Relaxed structures from a DFT study of NH2 adsorbed on GaN(0001), with three Cl for every four top Ga atoms

They can include metastable forms and reference structures, such as a clean host or a free molecule. Learned potentials proposed many of the starting structures, and made any amorphous part.

A slab (Cl9Ga48H11N49, net moment 1 μB), relaxed in r2SCAN+rVV10 with the first 57 atoms held:
117
Lattice="11.0056 0 0 -5.5028 9.5311 0 0 0 29" pbc="T T F"
H 1.829 0.009 5
H -0.906 1.589 5
H 1.829 3.167 5
H 7.332 3.187 5
H 4.597 4.766 5
H 7.332 6.345 5
H 1.829 6.364 5
H -0.906 7.943 5
H 1.829 9.522 5
N 7.339 0.003 6.02
N 4.586 1.589 5.954
N 10.085 1.589 6.02
N 1.836 3.18 6.02
N 7.339 3.174 6.02
N -0.917 4.766 5.954
N 4.582 4.766 6.02
N -3.667 6.357 6.02
N 1.836 6.351 6.02
N -0.921 7.943 6.02
N 4.586 7.943 5.954
N -3.667 9.528 6.02
Ga 3.708 0.068 6.603
Ga 0.917 1.589 6.639
Ga 6.341 1.589 6.603
Ga 3.708 3.109 6.603
Ga -1.795 3.245 6.603
Ga 0.838 4.766 6.603
Ga 6.42 4.766 6.639
Ga -1.795 6.286 6.603
Ga 3.708 6.422 6.603
Ga 0.917 7.943 6.639
Ga 6.341 7.943 6.603
Ga 3.708 9.463 6.603
N 3.668 0 8.56
N 9.171 0 8.56
N 0.917 1.589 8.56
N 6.42 1.589 8.56
N -1.834 3.177 8.56
N 3.668 3.177 8.56
N 0.917 4.766 8.56
N 6.42 4.766 8.56
N -1.834 6.354 8.56
N 3.668 6.354 8.56
N -4.586 7.943 8.56
N 0.917 7.943 8.56
Ga 1.834 0 9.198
Ga 7.337 0 9.198
Ga -0.917 1.589 9.198
Ga 4.586 1.589 9.198
Ga 1.834 3.177 9.198
Ga 7.337 3.177 9.198
Ga -0.917 4.766 9.198
Ga 4.586 4.766 9.198
Ga -3.668 6.354 9.198
Ga 1.834 6.354 9.198
Ga -0.917 7.943 9.198
Ga 4.586 7.943 9.198
N 1.839 0.004 11.119
N 7.304 0.01 11.14
N 4.582 1.601 11.137
N 10.088 1.587 11.139
N 1.819 3.184 11.136
N -0.916 4.759 11.149
N 7.322 6.35 11.14
N -0.902 7.913 11.12
N 4.584 7.951 11.147
N 7.35 3.177 11.163
N 4.59 4.761 11.156
N 1.86 6.358 11.151
Ga -1.815 9.511 11.714
Ga 9.139 0.007 11.758
Ga 0.919 1.586 11.766
Ga 6.402 1.606 11.817
Ga -1.817 3.172 11.826
Ga 3.646 3.179 11.793
Ga 0.918 4.782 11.802
Ga 6.423 4.757 11.822
Ga -1.848 6.342 11.78
Ga 3.695 6.357 11.82
Ga 0.924 7.933 11.797
Ga -4.58 7.955 11.772
N -1.794 9.474 13.617
N 9.092 0.02 13.687
N 0.932 1.57 13.7
N 3.609 3.173 13.74
N 0.926 4.808 13.744
N -1.869 6.336 13.712
N 0.923 7.925 13.737
N -4.561 7.994 13.721
N 6.36 1.624 13.788
N -1.78 3.15 13.801
N 6.432 4.755 13.768
N 3.746 6.382 13.797
Ga 1.912 0.038 14.309
Ga 4.5 1.567 14.348
Ga -0.914 7.901 14.331
Ga 4.614 8.04 14.345
Ga 7.277 0.011 14.398
Ga -0.88 1.523 14.376
Ga 1.778 3.192 14.403
Ga 4.597 4.731 14.439
Ga -0.906 4.788 14.42
Ga 1.879 6.37 14.423
Ga 7.315 6.366 14.386
Ga 7.357 3.178 14.466
Cl 3.254 0.908 16.247
N -0.96 7.832 16.245
Cl 5.043 9.501 16.202
Cl 0.987 3.014 16.434
Cl 4.594 4.144 16.518
Cl 6.974 6.74 16.515
Cl 7.027 0.106 16.553
Cl 7.769 3.164 16.577
Cl -0.955 5.349 16.556
Cl 2.211 6.461 16.556
H -1.818 7.793 16.784
H -0.122 7.96 16.807

A slab (Cl9Ga48H11N49, net moment 1 μB), relaxed in r2SCAN+rVV10 with the first 57 atoms held:
117
Lattice="11.0056 0 0 -5.5028 9.5311 0 0 0 29" pbc="T T F"
H 1.829 0.009 5
H -0.906 1.589 5
H 1.829 3.167 5
H 7.332 3.187 5
H 4.597 4.766 5
H 7.332 6.345 5
H 1.829 6.364 5
H -0.906 7.943 5
H 1.829 9.522 5
N 7.339 0.003 6.02
N 4.586 1.589 5.954
N 10.085 1.589 6.02
N 1.836 3.18 6.02
N 7.339 3.174 6.02
N -0.917 4.766 5.954
N 4.582 4.766 6.02
N -3.667 6.357 6.02
N 1.836 6.351 6.02
N -0.921 7.943 6.02
N 4.586 7.943 5.954
N -3.667 9.528 6.02
Ga 3.708 0.068 6.603
Ga 0.917 1.589 6.639
Ga 6.341 1.589 6.603
Ga 3.708 3.109 6.603
Ga -1.795 3.245 6.603
Ga 0.838 4.766 6.603
Ga 6.42 4.766 6.639
Ga -1.795 6.286 6.603
Ga 3.708 6.422 6.603
Ga 0.917 7.943 6.639
Ga 6.341 7.943 6.603
Ga 3.708 9.463 6.603
N 3.668 0 8.56
N 9.171 0 8.56
N 0.917 1.589 8.56
N 6.42 1.589 8.56
N -1.834 3.177 8.56
N 3.668 3.177 8.56
N 0.917 4.766 8.56
N 6.42 4.766 8.56
N -1.834 6.354 8.56
N 3.668 6.354 8.56
N -4.586 7.943 8.56
N 0.917 7.943 8.56
Ga 1.834 0 9.198
Ga 7.337 0 9.198
Ga -0.917 1.589 9.198
Ga 4.586 1.589 9.198
Ga 1.834 3.177 9.198
Ga 7.337 3.177 9.198
Ga -0.917 4.766 9.198
Ga 4.586 4.766 9.198
Ga -3.668 6.354 9.198
Ga 1.834 6.354 9.198
Ga -0.917 7.943 9.198
Ga 4.586 7.943 9.198
N 7.331 0.007 11.117
N -0.903 1.581 11.137
N 4.575 1.579 11.142
N 7.352 3.205 11.124
N 4.59 4.735 11.143
N -0.911 4.768 11.146
N 1.834 6.354 11.133
N -0.915 7.925 11.133
N 1.833 0.002 11.156
N 1.835 3.188 11.162
N 7.321 6.375 11.153
N 4.578 7.939 11.15
Ga 6.426 1.615 11.726
Ga 9.156 0.006 11.77
Ga 0.927 1.596 11.815
Ga -1.818 3.172 11.779
Ga 3.666 3.155 11.827
Ga 0.915 4.781 11.818
Ga 6.421 4.778 11.799
Ga -1.847 6.344 11.796
Ga 3.671 6.327 11.763
Ga 0.922 7.948 11.757
Ga 6.401 7.962 11.828
Ga -1.827 9.506 11.789
N 6.443 1.649 13.633
N 9.113 0.014 13.714
N -1.803 3.158 13.71
N 6.425 4.785 13.738
N -1.868 6.333 13.738
N 3.67 6.289 13.688
N 0.931 7.97 13.684
N -1.809 9.462 13.734
N 0.93 1.604 13.757
N 3.676 3.108 13.812
N 0.916 4.816 13.786
N 6.352 7.988 13.819
Ga 7.269 0.046 14.333
Ga 7.365 3.2 14.334
Ga 4.474 7.932 14.34
Ga 1.855 0.026 14.443
Ga 4.641 1.505 14.352
Ga 10.092 1.565 14.377
Ga 4.599 4.73 14.415
Ga -0.936 4.757 14.409
Ga 1.852 6.421 14.382
Ga 7.306 6.378 14.419
Ga -0.886 7.875 14.379
Ga 1.826 3.192 14.452
Cl 5.762 0.588 16.204
Cl 3.057 7.706 16.194
N -1.28 4.492 16.293
Cl -0.151 7.026 16.348
Cl 2.421 0.364 16.509
Cl 10.114 1.145 16.511
Cl 7.488 3.181 16.516
Cl 1.604 3.599 16.578
Cl 4.597 4.714 16.561
Cl -3.669 6.63 16.574
H -0.815 3.775 16.845
H -1.822 5.157 16.84

A slab (Cl9Ga48H11N49, net moment 1 μB), relaxed in r2SCAN+rVV10 with the first 57 atoms held:
117
Lattice="11.0056 0 0 -5.5028 9.5311 0 0 0 29" pbc="T T F"
H 1.829 0.009 5
H -0.906 1.589 5
H 1.829 3.167 5
H 7.332 3.187 5
H 4.597 4.766 5
H 7.332 6.345 5
H 1.829 6.364 5
H -0.906 7.943 5
H 1.829 9.522 5
N 7.339 0.003 6.02
N 4.586 1.589 5.954
N 10.085 1.589 6.02
N 1.836 3.18 6.02
N 7.339 3.174 6.02
N -0.917 4.766 5.954
N 4.582 4.766 6.02
N -3.667 6.357 6.02
N 1.836 6.351 6.02
N -0.921 7.943 6.02
N 4.586 7.943 5.954
N -3.667 9.528 6.02
Ga 3.708 0.068 6.603
Ga 0.917 1.589 6.639
Ga 6.341 1.589 6.603
Ga 3.708 3.109 6.603
Ga -1.795 3.245 6.603
Ga 0.838 4.766 6.603
Ga 6.42 4.766 6.639
Ga -1.795 6.286 6.603
Ga 3.708 6.422 6.603
Ga 0.917 7.943 6.639
Ga 6.341 7.943 6.603
Ga 3.708 9.463 6.603
N 3.668 0 8.56
N 9.171 0 8.56
N 0.917 1.589 8.56
N 6.42 1.589 8.56
N -1.834 3.177 8.56
N 3.668 3.177 8.56
N 0.917 4.766 8.56
N 6.42 4.766 8.56
N -1.834 6.354 8.56
N 3.668 6.354 8.56
N -4.586 7.943 8.56
N 0.917 7.943 8.56
Ga 1.834 0 9.198
Ga 7.337 0 9.198
Ga -0.917 1.589 9.198
Ga 4.586 1.589 9.198
Ga 1.834 3.177 9.198
Ga 7.337 3.177 9.198
Ga -0.917 4.766 9.198
Ga 4.586 4.766 9.198
Ga -3.668 6.354 9.198
Ga 1.834 6.354 9.198
Ga -0.917 7.943 9.198
Ga 4.586 7.943 9.198
N 1.834 0.004 11.145
N 7.327 0.001 11.129
N -0.911 1.604 11.129
N 1.837 3.178 11.149
N 4.598 4.748 11.133
N 1.829 6.349 11.13
N -0.938 7.938 11.134
N 4.59 7.943 11.129
N 4.595 1.584 11.153
N 7.341 3.181 11.155
N -0.908 4.77 11.159
N 7.33 6.354 11.152
Ga 9.172 0.014 11.723
Ga 3.675 6.337 11.729
Ga 0.896 7.938 11.736
Ga 3.669 0.002 11.805
Ga 0.917 1.592 11.798
Ga 6.427 1.592 11.81
Ga -1.828 3.185 11.815
Ga 3.673 3.168 11.808
Ga 0.924 4.763 11.817
Ga 6.421 4.766 11.822
Ga -1.842 6.347 11.817
Ga -4.586 7.949 11.791
N 9.168 0.02 13.649
N 0.912 1.593 13.73
N 3.685 3.16 13.747
N 3.683 6.333 13.653
N 0.879 7.932 13.658
N -1.842 9.528 13.748
N 6.457 1.561 13.782
N -1.812 3.184 13.758
N 0.959 4.789 13.795
N 6.417 4.766 13.767
N -1.859 6.346 13.765
N 6.378 7.964 13.76
Ga 4.517 7.946 14.233
Ga 1.872 6.41 14.295
Ga 1.854 9.465 14.275
Ga 1.829 0.019 14.39
Ga -0.915 1.59 14.382
Ga 4.601 1.576 14.433
Ga 1.855 3.163 14.426
Ga 7.36 3.182 14.449
Ga 4.583 4.753 14.406
Ga 7.313 6.361 14.433
Ga -0.934 7.933 14.394
Ga -0.907 4.773 14.457
Cl 2.665 7.926 16.074
N 1.947 0.013 16.306
Cl 9.95 1.07 16.497
Cl 4.232 5.072 16.508
Cl -0.621 7.955 16.528
Cl 4.782 1.57 16.575
Cl 1.816 2.806 16.565
Cl 7.407 3.334 16.577
Cl -0.686 4.779 16.583
Cl -3.856 6.77 16.57
H -2.662 9.508 16.797
H 1.141 0.121 16.914
